Calculated properties

formula; system; functional; remark; d_Si-Si [Å]; Si(surface)-C(adsorbate) bond distance [Å]
adsorbate-free Si(111) (2×2) surface with adatoms and rest atoms; "surface Si atom (bonded to 2 Si, and to C of the adsorbate; 0.3 Å above the adsorbate-free surface's top heavy atom) beside intact adsorbed pyridine, areal coverage of 0.65 per square nanometer"; r²SCAN+rVV10; the real surface's full reconstruction is left out; 2.44; 2.04